Simulation summary

InAl4PAs4 (Imm2) by r2SCAN-L -> volume 23 Å³/atom